First-principles data

formula; space group; case; theory; remark; result
rhombohedral gallium aluminum antimonide (GaAlSb2); No. 160; (11-20) surface, 4.3 Å thick layer; DFT-PBEsol; -; "mean distance to the nearest neighbour 2.613 Å; distance between the film's outermost nuclei 2.788 Å; shortest distance between two atoms 2.601 Å"
(100)-oriented orthorhombic C1 Hf2 Mo2 N1 surface; No. 65; 7.0 Å thick layer; DFT-PBEsol; -; "mean distance to the nearest neighbour 2.107 Å; distance between the film's outermost nuclei 5.954 Å; shortest distance between two atoms 1.985 Å"
In2PSb; P3m1; (11-20) surface, 6.6 Å film; DFT-PBEsol; -; "mean distance to the nearest neighbour 2.601 Å; distance between the film's outermost nuclei 5.177 Å; shortest distance between two atoms 2.505 Å"
trigonal yttrium scandium aluminum nitride (YScAlN3); No. 156; (11-20) surface, 9.5 Å thick layer; DFT-PBEsol; -; "mean distance to the nearest neighbour 2.045 Å; distance between the film's outermost nuclei 8.591 Å; shortest distance between two atoms 1.874 Å"
trigonal titanium tungsten carbide (TiWC); No. 156; (11-20) surface, 4.5 Å thick layer; DFT-PBE; -; "mean distance to the nearest neighbour 2.048 Å; distance between the film's outermost nuclei 3.036 Å; shortest distance between two atoms 2.021 Å"
orthorhombic zirconium titanium silicide (ZrTiSi4); No. 22; (110) surface, 6.4 Å thick layer; DFT-PBEsol; -; "mean distance to the nearest neighbour 2.496 Å; distance between the film's outermost nuclei 5.615 Å; shortest distance between two atoms 2.431 Å"
tetragonal Fe2 Se1 Te1; No. 99; atomically thin sheet, 1 monolayer; rev-vdW-DF2; -; "mean distance to the nearest neighbour 2.432 Å; height between the outermost atoms 3.467 Å; lattice constant a 3.533 Å"
(110)-oriented zinc-blende aluminum phosphide surface; -; 9.7 Å thick layer; DFT-PBEsol; -; "mean distance to the nearest neighbour 2.343 Å; distance between the film's outermost nuclei 8.101 Å; shortest distance between two atoms 2.320 Å"
rhombohedral aluminum indium oxide (AlInO3); No. 161; (11-20) surface, 5.2 Å thick layer; DFT-PBEsol; -; "mean distance to the nearest neighbour 1.912 Å; distance between the film's outermost nuclei 4.343 Å; shortest distance between two atoms 1.833 Å"
(11-20)-oriented rhombohedral sodium yttrium chloride surface; No. 148; 10.5 Å thick layer; DFT-PBEsol; -; "mean distance to the nearest neighbour 2.615 Å; distance between the film's outermost nuclei 9.696 Å; shortest distance between two atoms 2.513 Å"
rhombohedral indium gallium magnesium oxide (InGaMgO4); No. 160; (11-20) surface, 6.7 Å thick layer; DFT-PBEsol; -; "mean distance to the nearest neighbour 1.949 Å; distance between the film's outermost nuclei 5.277 Å; shortest distance between two atoms 1.848 Å"
Cs2TlFeF6; Fm-3m; (110) surface, 6.6 Å film; DFT-PBE; -; "mean distance to the nearest neighbour 2.223 Å; distance between the film's outermost nuclei 5.030 Å; shortest distance between two atoms 1.901 Å"
monoclinic Hf1 S3 Se1 Sn1; No. 8; atomically thin sheet, N = 2 layers; PBE+D3(BJ); -; "mean distance to the nearest neighbour 2.573 Å; height between the outermost atoms 9.011 Å; mean spacing of the layers 5.905 Å"
orthorhombic hafnium titanium nitride (Hf2TiN3); No. 71; (001) surface, 9.4 Å thick layer; DFT-PBEsol; -; "mean distance to the nearest neighbour 2.132 Å; distance between the film's outermost nuclei 7.624 Å; shortest distance between two atoms 2.062 Å"
rhombohedral cadmium chloride; No. 166; atomically thin sheet, N = 3 layers; PBE+D3(BJ); -; "mean distance to the nearest neighbour 2.649 Å; height between the outermost atoms 14.68 Å; mean spacing of the layers 5.887 Å"
tetragonal barium strontium hafnium oxide (BaSrHf2O6); No. 121; (100) surface, 5.8 Å thick layer; DFT-PBEsol; -; "mean distance to the nearest neighbour 2.091 Å; distance between the film's outermost nuclei 4.708 Å; shortest distance between two atoms 1.914 Å"
monoclinic manganese iron chloride (MnFeCl4); No. 12; atomically thin sheet, 1 monolayer; rev-vdW-DF2; -; "mean distance to the nearest neighbour 2.479 Å; height between the outermost atoms 2.807 Å; lattice constant a 3.563 Å; lattice constant b 6.231 Å"
W2MoSi6; C2/m; (100) surface, 7.8 Å film; DFT-r2SCAN; -; "mean distance to the nearest neighbour 2.521 Å; distance between the film's outermost nuclei 6.289 Å; shortest distance between two atoms 2.505 Å"
TiGeSi; C2/c; (001) surface, 6.5 Å film; DFT-PBEsol; -; "mean distance to the nearest neighbour 2.570 Å; distance between the film's outermost nuclei 4.666 Å; shortest distance between two atoms 2.485 Å"
Hf5ZrN6; C2/m; (100) surface, 9.7 Å film; DFT-PBE; -; "mean distance to the nearest neighbour 2.206 Å; distance between the film's outermost nuclei 7.959 Å; shortest distance between two atoms 2.120 Å"
Hf-Ru compound HfRu; -; (110)-oriented slab, ≈11 Å thick, Hf → Be substitution at the outermost Hf sites; DFT-PBEsol; -; "mean distance to the nearest neighbour 2.505 Å; height between the outermost atoms 8.523 Å; distance from a replaced site to the nearest atom of the rest of the film 2.361 Å"
marcasite LiO2; Pnnm; (001) surface, 6.6 Å film; DFT-PBE; -; "mean distance to the nearest neighbour 1.569 Å; distance between the film's outermost nuclei 5.066 Å; shortest distance between two atoms 1.326 Å"
(010)-oriented orthorhombic Ge1 Si3 W2 surface; No. 38; 6.9 Å thick layer; DFT-PBEsol; -; "mean distance to the nearest neighbour 2.533 Å; distance between the film's outermost nuclei 5.059 Å; shortest distance between two atoms 2.467 Å"
trigonal Se1 Sn1 Te1; No. 156; atomically thin sheet, N = 4 layers; PBE+D3(BJ); -; "mean distance to the nearest neighbour 2.842 Å; height between the outermost atoms 21.32 Å; mean spacing of the layers 5.977 Å"
(11-20)-oriented trigonal Co-Al compound Co2Al surface; No. 164; 4.0 Å thick layer; DFT-PBEsol; -; "mean distance to the nearest neighbour 2.400 Å; distance between the film's outermost nuclei 2.645 Å; shortest distance between two atoms 2.385 Å"
HfZrO4; P21/m; (001) surface, 21.4 Å film; DFT-PBEsol; doubtful: the cells may differ in a second way, such as a distortion that only some of them made, so their differences needn't come from the stated change; "mean distance to the nearest neighbour 2.037 Å; distance between the film's outermost nuclei 20.45 Å; shortest distance between two atoms 1.983 Å"
MnS2; Pa-3; (001) surface, 10.9 Å film; DFT-PBEsol; -; "mean distance to the nearest neighbour 2.224 Å; distance between the film's outermost nuclei 9.709 Å; shortest distance between two atoms 2.213 Å"
akimotoite (MgSiO3); R-3; (11-20) surface, 9.4 Å film; DFT (LDA); -; "mean distance to the nearest neighbour 1.767 Å; distance between the film's outermost nuclei 8.997 Å; shortest distance between two atoms 1.609 Å"
(110)-oriented cubic Au-Ga-Al compound AuGaAl surface; No. 216; 4.3 Å thick layer; DFT-PBE; -; "mean distance to the nearest neighbour 2.651 Å; distance between the film's outermost nuclei 2.483 Å; shortest distance between two atoms 2.615 Å"
HfZr2N3; P-3m1; (10-10) surface, 8.3 Å film; DFT-PBEsol; -; "mean distance to the nearest neighbour 2.140 Å; distance between the film's outermost nuclei 7.036 Å; shortest distance between two atoms 2.020 Å"
(001)-oriented α-cristobalite silica surface; No. 92; 5.3 Å thick layer; DFT-PBE; -; "mean distance to the nearest neighbour 1.587 Å; distance between the film's outermost nuclei 4.476 Å; shortest distance between two atoms 1.534 Å"
monoclinic tungsten molybdenum sulfide (WMo3S8); No. 6; atomically thin sheet, N = 2 layers; PBE+D3(BJ); -; "mean distance to the nearest neighbour 2.401 Å; height between the outermost atoms 9.176 Å; mean spacing of the layers 6.035 Å"